formula; case; functional; remark; surface energy [J/m²]
(011)-oriented surface of P21/c monoclinic ZrO2; with water at a chemical potential of -1.0 eV from a free molecule's energy at 0 K, lowest termination found; r2SCAN+rVV10; this method missed its lab check; 1.08
HfO2 (111) surface (polar orthorhombic phase, space group Pca2_1, No. 29); polar axis c, bare, lowest termination found, mean of both sides, with O²⁻ added on the polarization's positive face and O²⁻ taken off on its negative one; r2SCAN+rVV10; not checked against measurements; 1.69
the (100) surface of rutile (P42/mnm) TiO2; bare, lowest termination found; r2SCAN+rVV10; not checked against measurements; 1.17
(010)-oriented surface of P21/c monoclinic Hf0.5Zr0.5O2; with water at a chemical potential of -1.5 eV from a free molecule's energy at 0 K, lowest termination found; r2SCAN+rVV10; this method missed its lab check; 1.65